Computed values

According to rev-vdW-DF2, the band of the symmetric C-H stretch of CH3 bonded to N (2 modes per cell) at the reacting site after the step O-H* + O-Hf(C5H5)(NMe2)2* → (O)2Hf(C5H5)(NMe2)* + HNMe2 (earlier: HfCp(NMe2)3 binds at O-H and loses NMe2 as HNMe2) on a-SiO2 terminated by OH at an areal density of 4.1 nm⁻² (supercell cross-section 1.5 nm²) (remark: one small patch, and a learned potential made the glass; the product may have lower forms) has a mean length of the stretching bonds of 1.109 Å.